rev-vdW-DF2 run on α-cristobalite SiO2(101) with 4.9 single silanols per nm², band of the O-C stretch of CH3 bonded to O (the 2nd highest in wavenumber of 3 such; one mode per cell) at the reacting site before the step O-Hf(OMe)3* + H2O → O-Hf(OH)(OMe)2* + MeOH (earlier: Hf(OMe)4 monomer binds at O-H and loses OMe as MeOH), 1.6 nm² cell finished: ⟨d⟩ of the stretching bonds = 1.422 angstrom
DFT (PBEsol) run on β-Si3N4(0001) with 6.0 NH2/nm² and 6.0 NH/nm², band of the symmetric N-H stretch of hydrogen-bonded NH2 bonded to Si (one mode per cell) at the reacting site after the step N-H* + RuCp2 → N-Ru(C5H5)* + CpH, cell area 1.5 nm² (remark: the product may have lower forms) finished: ⟨d⟩ of the stretching bonds = 1.026 angstrom